Simulation summary

Compound; Space group; System; Theory; Remark; Result
B-niobium pentoxide; C2/c; Mo_Nb defect; HSE06; -; PL band width W(300 K) for hole capture by the 0 state 0.74 eV
baddeleyite (zirconia); -; Nb_Zr defect; DD-RSH-CAM; this method missed its lab check on levels; PL band width W(300 K) for hole capture by the 0 state 0.70 eV
α-alumina; R3̄c; Co_Al defect; DD-RSH-CAM; this method missed its lab check on levels; emission bandwidth at 300 K for electron capture by a center of charge 0 0.85 eV
YAG (Y3Al5O12); Ia-3d; Ti on Al's site, on the 16a site with 6 O neighbours at a mean 1.92 Å; DD-RSH-CAM; this method missed its lab check on levels; PL band width W(300 K) for hole capture by the 0 state 0.79 eV
Pb2ZrTiO6; R3m; Hf on Pb's site, on the 3a site with 9 O neighbours at a mean 2.77 Å; HSE06; a lower state may be missing; PL band width W(300 K) for hole capture by the +1 state 0.67 eV
monoclinic ordered In₀.₁₂₅Al₀.₈₇₅N; Cm; Mo_Al defect, an ordered alloy, on the 4b site with 4 N neighbours at a mean 1.90 Å; HSE06; -; emission bandwidth at 300 K for electron capture by a center of charge +2 0.62 eV
orthorhombic silicon carbodiimide nitride; Aea2; Sb_Si defect; HSE06; "a charge may not be stable; this method missed its lab check on levels"; emission bandwidth at 300 K for electron capture by a center of charge 0 0.80 eV
4H-silicon carbide; P6₃mc; Y_Si defect, on the 2a site with 4 C neighbours at a mean 1.88 Å; DD-RSH-CAM; this method missed its lab check on levels; emission bandwidth at 300 K for electron capture by a center of charge 0 0.47 eV
cubic boron nitride; -; F_N defect; HSE06; -; PL band width W(300 K) for hole capture by the +1 state 0.52 eV
gallium nitride; -; Pd_Ga defect; HSE06; -; PL band width W(300 K) for hole capture by the -1 state 0.46 eV
rutile TiO2; P42/mnm; Ru on Ti's site; DD-RSH-CAM; -; emission bandwidth at 300 K for electron capture by a center of charge +1 0.67 eV
alpha-gallium oxide; R3̄c; Gd_Ga defect; DD-RSH-CAM; -; emission bandwidth at 300 K for electron capture by a center of charge +1 0.79 eV